HSE06 on r2SCAN geometries predicts that a Zn atom (bonded to 4 O; 3.82 Å from the defect) at interstitial H (charge -1; as a hydroxyl; nearest metals Ga at 2.4 Å, Ga at 2.5 Å, Zn at 2.6 Å, Zn at 2.7 Å and In at 2.8 Å) in amorphous 1:3:2 indium-gallium-zinc oxide (remark: such values missed their lab check; a learned potential made the glass; metals trap two of the electrons, and in HSE06 such forms are almost never as stable as charge +1) has a C_Q(⁶⁷Zn) of 27.1 MHz.
ωB97M-V//ωB97X-D3(BJ) predicts that the gas-phase dissociation C6F14 → n-C3F7 + n-C3F7 (parent molecule: perfluorohexane) (remark: not checked against measurements) has a BDE at 0 K of 3.65 eV.